Relaxed structures from a DFT study of the reaction Al(N(CH3)2)* → Al* + N(CH3)2* on Al/Rh-terminated RhAl(110) precovered with 4.0 Cl per nm²

They can include metastable forms and reference structures, such as a clean host or a free molecule. Learned potentials proposed many of the starting structures, and made any amorphous part.

A slab (Al32Cl4Rh32), relaxed in rev-vdW-DF2 with the first 32 atoms held:
68
Lattice="10.3569 0 0 -3.4523 9.7646 0 0 0 25" pbc="T T F"
Rh 0.863 1.221 6
Al 3.452 1.221 6
Rh 6.042 1.221 6
Al 8.631 1.221 6
Al 0 3.662 6
Rh 2.589 3.662 6
Al 5.178 3.662 6
Rh 7.768 3.662 6
Rh -0.863 6.103 6
Al 1.726 6.103 6
Rh 4.315 6.103 6
Al 6.905 6.103 6
Al -1.726 8.544 6
Rh 0.863 8.544 6
Al 3.452 8.544 6
Rh 6.042 8.544 6
Al 0 0 8.114
Rh 2.589 0 8.114
Al 5.178 0 8.114
Rh 7.768 0 8.114
Rh -0.863 2.441 8.114
Al 1.726 2.441 8.114
Rh 4.315 2.441 8.114
Al 6.905 2.441 8.114
Al -1.726 4.882 8.114
Rh 0.863 4.882 8.114
Al 3.452 4.882 8.114
Rh 6.042 4.882 8.114
Rh -2.589 7.324 8.114
Al 0 7.324 8.114
Rh 2.589 7.324 8.114
Al 5.179 7.324 8.114
Rh 0.877 1.207 10.221
Al 3.459 1.222 10.233
Rh 6.038 1.227 10.215
Al 8.628 1.214 10.224
Rh 7.779 3.646 10.185
Al 0.012 3.667 10.211
Rh 2.6 3.669 10.205
Al 5.184 3.666 10.246
Rh -0.874 6.12 10.178
Al 1.727 6.107 10.223
Rh 4.322 6.099 10.226
Al 6.905 6.101 10.225
Al -1.726 8.535 10.247
Rh 0.865 8.54 10.173
Al 3.449 8.546 10.237
Rh 6.03 8.53 10.209
Rh 4.385 2.416 12.249
Rh 9.47 2.476 12.203
Rh 6.142 4.848 12.223
Rh 0.874 4.883 12.203
Rh 2.579 7.315 12.234
Rh -0.808 9.724 12.237
Rh -2.55 7.25 12.274
Rh 4.411 9.737 12.251
Al 1.758 2.453 12.367
Al -1.667 4.852 12.358
Al 0.01 7.296 12.433
Al -3.411 9.713 12.387
Al 1.753 9.749 12.378
Al 6.916 2.431 12.539
Al 3.424 4.904 12.51
Al 5.11 7.342 12.476
Cl 0.528 1.541 14.27
Cl 6.302 6.6 14.324
Cl 7.17 1.077 14.437
Cl 3.783 3.61 14.42
